{"formula": "CuGaS₂ (copper thiogallate)", "sg": "P4/mmm", "case": "neutral point defect S_Cu, 32-atom cell, μi = μi(pure element)", "xc": "PBE", "remark": "doubtful: it includes the strain energy of another functional's geometry", "defect formation enthalpy ΔHf [eV]": 1.6}